Simulation summary

compound & case & theory & remark & result \\
\hline
bare CoSi2(111), ending in a Si-Co-Si trilayer & surface Si atom (bonded to H, 3 Co and 3 Si, and to Si of the adsorbate; 0.1 Å below the adsorbate-free surface's top heavy atom) beside intact adsorbed SiH3, coverage 0.91 per nm² & r2SCAN+rVV10 & - & bond length Si-H 1.66 Å; shortest bond length Si-Co 2.24 Å; longest bond length Si-Co 2.28 Å; shortest bond length Si-Si 2.55 Å; longest bond length Si-Si 2.59 Å; bond length Si-Si (to the adsorbate) 2.45 Å \\
Pd(111) (clean surface) & Si atom (in SiH; bonded to H, and to 3 Pd of the surface) of reacted SiH2I2 (split into SiH (on Pd), H (on Pd) and 2 × I (on Pd)), surface coverage 0.95 nm⁻² & r2SCAN+rVV10 & other products may be lower & bond length Si-H 1.49 Å; shortest bond length Si-Pd (to the surface) 2.23 Å; longest bond length Si-Pd (to the surface) 2.25 Å; height above the adsorbate-free surface's top heavy atom 1.6 Å \\
NH₂/H-terminated Si(100)-(2×1) (one of each per dimer, all NH₂ on the same side of the dimer row) & surface Si atom (bonded to H and 2 Si, and to C of the adsorbate; 1.6 Å below the adsorbate-free surface's top heavy atom) beside reacted CO2 (inserted into a surface Si-Si bond), surface coverage 0.85 nm⁻² & r2SCAN+rVV10 & other products may be lower & bond length Si-H 1.49 Å; bond length Si-Si 2.35 Å; bond length Si-C (to the adsorbate) 1.93 Å \\